Calculated properties

pristine Ag(111), ordered monolayer of the phosphonic acid C6H6F9O3P (R-PO(OH)2 → RPO3H* + ½ H2, R = 1H,1H,2H,2H-perfluorohexyl), areal density 3.47 nm⁻², 1-molecule supercell
functional: optB88-vdW on rev-vdW-DF2 geometries
remark: this kind of calculation missed its lab check; such changes were mostly too negative; noisy by about 0.05 eV
ΔΦ: 1.22 eV

rock salt AlN with Zn on 4.17% of the cation sites and O on 4.17% of the anion sites, stress-free, one quasi-random Al46Zn2N46O2 cell
functional: r²SCAN+rVV10
CN_eff(Al): 6.0
average length of bonds to Al: 2.018 Å
CN_eff(Zn): 5.9
average length of bonds to Zn: 2.104 Å
CN_eff(N): 6.0
average length of bonds to N: 2.019 Å

(101) face of α-cristobalite (SiO2) bearing 4.9 single silanols (≡Si–OH) per square nanometre, reaction O-Al(NMe2)2* + NH3 → O-Al(NH2)(NMe2)* + HNMe2 (co-reactant's ligand exchange; following O-H* + Al(NMe2)3 → O-Al(NMe2)2* + HNMe2; the grafted Al is bonded to one O and one OH of the surface), 1.63 nm² supercell
functional: RPBE//r²SCAN+rVV10
remark: r2SCAN+rVV10 missed its lab check on barriers; a higher saddle may lie on the way; the saddle covers only a later part of the step
forward barrier from the adsorbed state: -0.11 eV
ΔE‡ relative to separated reactants: -0.77 eV

OH/H-terminated Si(100)-(2×1) (one of each per dimer, all OH on the same side of the dimer row), Sn atom (bonded to 4 Cl, and to O of the surface) of intact adsorbed SnCl4, adsorbed at an areal density of 0.85/nm²
functional: PBEsol ΔSCF on r²SCAN+rVV10 geometries
remark: its lab check passed, but had no case like this; the surface is metastable, as it has a lower form; its calibration, in a metal, may not carry over; at best metastable, as a reacted form is lower; less sure, as electrons probably drifted into a level that the hole pulls down
Sn 3d5/2 binding energy (referenced to the vacuum level of the adsorbate-free surface, calibrated to one measured line): 491.60 eV

[Hf(HPO4)(OH)4(H2O)]²⁻(aq) + H3PO4(aq) ⇌ [Hf(HPO4)(H2PO4)(OH)3(H2O)]²⁻(aq) + H2O, ligand, in any protonation state: phosphate
functional: r²SCAN-D4/SMD//B3LYP-D4 with 12 explicit outer waters
remark: not checked against measurements, and ωB97M-V/SMD's mean absolute error on binding constants is 2.5 log units
log10 equilibrium constant (25 °C): 4.4

In-Ga-Zn oxide (amorphous, 5:1:6 metal atomic ratio), Zn atom (bonded to 3 O and 1 H; to 3 O without the defect; 2.17 Å from the defect) at interstitial H (charge -1; as H on metal; nearest metals Zn at 1.7 Å, In at 1.9 Å, Zn at 2.2 Å, Zn at 3.3 Å and Zn at 3.3 Å)
functional: LAK on r²SCAN geometries
remark: such values missed their lab check; a learned potential made the glass; usually not the lowest form at this charge
⁶⁷Zn quadrupole coupling constant (C_Q): 49.3 MHz

monoclinic hafnium dioxide in P21/c, indium-on-hafnium substitution neighboring a lutetium-on-hafnium substitution, net spin moment: 0 μB for charge 0, 1 μB for charge -1
functional: DD-r²SCAN
remark: one charge is never the lowest (negative U)
transition level ε(-/0) measured from the VBM: 1.85 eV
transition level ε(-/0) measured down from the CBM: 4.73 eV

6-atom iron nucleus on the clean RuO2(110) surface
functional: DFT-PBEsol
remark: the slab's magnetism may be an artefact; the same calculation in r2SCAN+rVV10 missed its lab check; reactions weren't searched for, so a lower one may exist
ΔE (surface-bond-breaking vs lowest-energy intact configuration): -0.28 eV

wet-etch step in which HBr in water breaks the W-O bond of the WO3 cluster model WO2(OH)-OWO2OH, with 3 extra waters treated explicitly, 1 mol L⁻¹ preassembled etchant, metal first coordinates the incoming group
functional: ωB97M-V/C-PCM//B3LYP-D4
remark: this method missed its lab check; the metal has fewer neighbors than in many solids, so may react far more easily than its film; the metal may hold too few waters; ωB97M-V's barriers on metals are below measured ones; forms with a further bridge, which can be much lower, were left out
overall free-energy barrier ΔG‡ (25 °C, largest climb from the reactants or any earlier minimum): 64.8 kJ mol⁻¹
log10 of the Eyring rate constant per bond (s⁻¹) at 25 °C and 1 M preassociated etchant: 1.4

GaAs (111)B (clean, 2x2 reconstruction), reaction SiH4(g) → SiH3* + H* (dissociative adsorption) at two atoms of one trimer (bare As and bare As), 1.66 nm² surface cell
functional: RPBE//r²SCAN+rVV10
remark: r2SCAN+rVV10 missed its lab check on barriers; a lower path may exist
Ea (relative to the adsorbed state): 1.81 eV
apparent activation energy (TS relative to the separated reactants): 1.95 eV
Ea,overall (largest energy increase from any state to a later one): 1.95 eV

hydroxylated α-Al2O3(0001) surface with 15.3 bridging OH groups per nm², C atom (in a molecule with no bond to the surface; bonded to O and Ru; one of 3 alike) of intact adsorbed tricarbonyl(2,3-dimethylbutadiene)ruthenium, adsorbed at an areal density of 0.73/nm²
functional: r²SCAN+rVV10
carbon–oxygen bond length: 1.15 Å
carbon–ruthenium bond length: 1.91 Å
vertical offset Δz from the highest non-H atom of the pre-adsorption surface: 6.0 Å

OH-terminated anatase TiO2(001) (4.7 terminal OH nm⁻²), Cl atom (in AlCl2; bonded to Al; accepting an H bond from O; one of 2 alike) of the adsorbed product of the step O-H* + AlCl3 → O-AlCl2* + HCl, adsorbed at an areal density of 0.78/nm²
functional: r²SCAN ΔSCF on r²SCAN+rVV10 geometries
remark: not checked against measurements; the real surface's full reconstruction is left out; the product may have lower forms
ΔBE(Cl 2p3/2) vs. Cl bonded to Al in AlCl3(g): -2.00 eV
Cl 2p3/2 CLS in the initial-state approximation, relative to Cl bonded to Al in isolated AlCl3 molecules: -0.80 eV
Cl 2p3/2 BE shift due to final-state effects, referenced to Cl bound to Al in AlCl3 vapor: -1.20 eV

5-atom Ti cluster on the Rh(111) surface, most stable configuration found, no reaction with the surface
functional: DFT-PBEsol
remark: the same calculation in r2SCAN+rVV10 missed its lab check; a larger cell may hold a lower, longer shape; rests on an intact structure that is metastable against reacting with the surface
E_frag (3 + 2 atoms, fragments adsorbed): -1.03 eV

N2(ads) on Mo(110) with an initial acetylacetonate coverage of 2.3 per nm², 1.75 nm² cell, acac: acetylacetonate
functional: rev-vdW-DF2
remark: the layer rearranges into a higher form than its reference, and a lower one may exist; the layer has a lower arrangement that the search missed
d(N_ads–Mo_surf), shortest: 2.02 Å
internal N-N bond length of the adsorbate: 1.32 Å

TaBr* on TaSi2(10-12) (Si-terminated) with 3.9 Cl per nm² pre-adsorbed, surface cell area 1.53 nm²
functional: optB88-vdW//rev-vdW-DF2
remark: the same calculation in rev-vdW-DF2 missed its lab check on clean surfaces; the layer rearranges into a higher form than its reference, and a lower one may exist
formation energy referenced to solid Ta and gas-phase HBr and H2: -1.70 eV
change in adsorption energy relative to the clean surface (positive = weaker binding): 0.06 eV

a 3-atom Sn cluster on θ-TaN(0001), with a full layer of NH in the places of the next N, lowest form found, unreacted with the surface
functional: r²SCAN+rVV10
remark: this method missed its lab check; the program warned about an electronic state; the slab's magnetism may be an artefact; an idealized termination
cluster binding energy per atom vs. separated adatoms on the surface (positive = bound): -0.55 eV
energy required to detach a single atom from the cluster onto the bare surface as an isolated adatom: -0.62 eV
cluster binding energy per atom with respect to atoms in vacuum (> 0 if bound): 2.29 eV